Crystal & System & Method & Remark & E$_t$ − E$_v$ (0/-1), Si$_{0.75}$Ge$_{0.25}$ [eV] & Energy from the 0/-1 defect transition level up to the Si$_{0.75}$Ge$_{0.25}$ CBM [eV] & (0/-1) charge transition level above the a-SiO$_2$ VBM [eV] & Conduction band minimum of amorphous SiO$_2$ minus the (0/-1) charge transition level [eV] \\
\hline
Si vacancy near the SiO$_2$/Si$_{0.75}$Ge$_{0.25}$(001) interface (Si$_{0.75}$Ge$_{0.25}$ strained to Si) & at a depth of 0.9 Å in the Si$_{0.75}$Ge$_{0.25}$ from interface 1, with 2 O + 2 Si as nearest neighbors & HSE06 & one site in one model; the defect moves or rebonds away from this site; includes a wider rearrangement of the stack; not converged with the cell's size; this method missed its lab check & 0.65 & 0.27 & 4.39 & 3.08 \\